With r²SCAN, we obtain for the Pb₃CdSnS₅(112̄0) surface (R3m) (4.1 Å thin film) a specific surface energy of 0.2 J/m2.
Calculations on the (112̄0) face of cesium hexafluorobromate(V) (CsBrF₆) (R3̄m) (11.5 Å thin film) with r²SCAN-L (remark: doubtful: it includes the strain energy of another functional's geometry) yield a specific surface energy of 0.1 J/m2.
With PET-MAD-S 1.6 (machine-learned potential), we obtain for the CsNaPo(100) surface (P4/nmm) (13.4 Å thin film) a specific surface energy of 0.3 J/m2.
Calculations on the MnMoP₂(112̄0) surface (P6₃/mmc) (6.4 Å thin film) with MACE-MPA-0 (machine-learned potential) yield a specific surface energy of 1.9 J/m2.
With r²SCAN+SOC, we obtain for the BaZnSn(112̄0) surface (P6₃/mmc) (9.3 Å thin film) (remark: doubtful: it includes the strain energy of another functional's geometry) a specific surface energy of 0.7 J/m2.
When GaP (zinc-blende, F-43m) is measured, the surface energy is 1.9 J/m² ((110) face). Calculations on the NaCl-type gallium monophosphide(001) surface (7.6 Å thin film) with CHGNet 0.3.0 (machine-learned potential) yield a specific surface energy of 0.2 J/m2.
With r²SCAN, we obtain for the (110) surface of In2BiO5 (C2/c) (10.0 Å film) (remark: doubtful: the cells may differ in a second way, such as a distortion that only some of them made, so their differences needn't come from the stated change) a specific surface energy of 1.1 J/m2.
Calculations on the OsSbTe(100) surface (P2₁/c) (12.1 Å thin film) with optB88-vdW (remark: doubtful: it includes the strain energy of another functional's geometry) yield a specific surface energy of 1.2 J/m2.
Calculations on the (100) surface of Zr3FeCu (C2/m) (7.8 Å film) with r²SCAN+rVV10 (remark: doubtful: it includes the strain energy of another functional's geometry) yield a specific surface energy of 2.0 J/m2.
Calculations on the Cd₂HgSSe₂(010) surface (Cmc2₁) (7.4 Å thin film) with HSE06 yield a specific surface energy of 0.2 J/m2.
Calculations on the TaCoNiAl(110) surface (F4̄3m) (6.3 Å thin film) with r²SCAN yield a specific surface energy of 2.1 J/m2.
With optB88-vdW, we obtain for the WGeAs(100) surface (C2/m) (12.0 Å thin film) (remark: doubtful: it includes the strain energy of another functional's geometry) a specific surface energy of 1.6 J/m2.